## gas-phase reaction Al(CH3CH(CH2)CH3)2(MeCp) → Al(CH3CH(CH2)CH3)(MeCp) + CH3CH(CH2)CH3
RPBE//PBE0-D3(BJ) results
remark: not checked against measurements
reaction enthalpy Δ_rH at T = 298 K: 235.6 kJ mol⁻¹

## germanium–cadmium neutral-atom pair in isolation, lowest electronic state found, positive when Cd carries the partial positive charge
scalar-relativistic r²SCAN results
μ(R = 0.8 Å): -1.11 D
μ(R = 0.9 Å): 0.28 D
μ(R = 1 Å): -0.39 D
μ(R = 1.1 Å): -0.97 D
μ(R = 1.2 Å): -0.49 D
μ(R = 1.3 Å): -0.08 D

## beta-Si3N4 (space group P63/m), vanadium (V, which isn't a vacancy) on Si's site, net spin 2 μB at charge -1 and 3 μB at charge -2
DD-r²SCAN results
ΔQ (-1/-2): 1.17 amu^½ Å
largest atomic displacement between the -1 and -2 charge states: 0.12 angstrom

## Ga-Zn-O in the amorphous phase (Ga:Zn at. ratio 1:2), O atom (bonded to 1 Ga and 2 Zn; to 2 Ga and 2 Zn without the defect; 2.99 Å from the defect) at interstitial H (charge -1; as H on metal; nearest metals Zn at 1.6 Å, Zn at 1.6 Å, Zn at 2.6 Å, Zn at 2.8 Å and Zn at 3.5 Å)
HSE06 on r²SCAN geometries results
remark: such values missed their lab check; a learned potential made the glass; usually not the lowest form at this charge; includes a lasting rearrangement of the glass; the sign means little, as η is near 1
¹⁷O quadrupolar coupling constant C_Q: 1.98 MHz

## amorphous multicomponent oxide with In, Ga and Zn cations in a mole ratio of 1:3:2, O atom (bonded to 3 Ga; 2.80 Å from the defect) at an O vacancy (charge +2; the missing O was bonded to 3 Ga; nearest metals Ga at 1.9 Å, Ga at 1.9 Å, Ga at 2.4 Å, Zn at 2.7 Å and Zn at 3.1 Å)
HSE06 on r²SCAN geometries results
remark: such values missed their lab check; a learned potential made the glass
¹⁷O quadrupolar coupling constant C_Q: 4.52 MHz

## EtOH adsorbed on bare monoclinic WO3(001), molecularly adsorbed at 0.92 per nm²
r²SCAN+rVV10 results
ΔE_ads (negative means binding): -1.46 eV

## V_O in amorphous In-Ga-Zn-O (In:Ga:Zn = 2:3:1 at. ratio), S6 (174-atom structural model)
r²SCAN + transition-state theory results
remark: a learned potential made the glass; not checked against measurements; a lower path may be missing
log10 of the defect diffusion coefficient in cm²/s for charge state +2 at 100 °C: -27.2
log10 of the defect diffusion coefficient in cm²/s for charge state +2 at 200 °C: -21.6
log10 of the defect diffusion coefficient in cm²/s for charge state +2 at 300 °C: -18.0
log10 of the defect diffusion coefficient in cm²/s for charge state +2 at 400 °C: -15.4

## otherwise hydrogen-terminated Si(001) 2x1 surface, reaction Ge2H6(g) → GeH3* + GeH3* (dissociative adsorption) at the two atoms of one dimer (bare Ge and bare Ge), 2.36 nm² surface cell
RPBE//r²SCAN+rVV10 results
remark: r2SCAN+rVV10 missed its lab check on barriers
activation energy with respect to the adsorbed reactant: 0.86 eV
ΔE‡ measured from the infinitely separated reactants: 1.00 eV
barrier for the reverse reaction: 2.32 eV
overall energy barrier (largest rise from any state to a later one): 1.00 eV

## gas-phase reaction SiCl2(NH2Me) → SiCl2 + MeNH2
CCSD(T)//PBE0-D3(BJ) results
remark: not checked against measurements
bond dissociation enthalpy at 298 K: 106.5 kJ mol⁻¹

## gas-phase dissociative ionization e⁻ + CoCp(NH3) → CoCp + NH3⁺ + 2 e⁻
B2GP-PLYP-D3(BJ)//ωB97X-D3(BJ) results
remark: not checked against measurements
minimum energy thermochemically required for the reaction at 0 K: 11.44 eV

## bare amorphous HfO2 substrate, reaction Hf(NEtMe)4 → Hf(NEtMe)3* + NEtMe* (Hf(NEtMe)4 = tetrakis(ethylmethylamido)hafnium), A = 1.19 nm², P = 10 Pa
transition-state theory on HSE06-D3(BJ)//r²SCAN+rVV10 results
remark: r2SCAN+rVV10 missed its lab check on sticking probabilities; crowded by its periodic images; one patch of a glass that a learned potential made; the adsorbed molecule has a nearly broken bond
Arrhenius activation energy at 250 °C, relative to the adsorbed state: 0.40 eV
log10[k(250 °C)/s⁻¹] for the adsorbed precursor state reacting: 8.2

## amorphous multicomponent oxide with In, Ga and Zn cations in a mole ratio of 2:2:1, Ga atom (neighbours O at 1.82, 1.83, 1.85 and 1.96 Å; nearest metal Zn at 2.89 Å; 2.39 Å from the defect) at interstitial H (charge +1; as a hydroxyl; nearest metals Ga at 2.4 Å, Ga at 2.4 Å, In at 2.9 Å, In at 3.1 Å and Ga at 3.1 Å)
HSE06 ΔSCF on r²SCAN geometries results
remark: not checked against measurements; a learned potential made the glass; without the cell's charged background, about 0.2 eV higher per unit of positive charge
ΔBE(Ga 2p) relative to the Ga mean in the defect-free film: 0.09 eV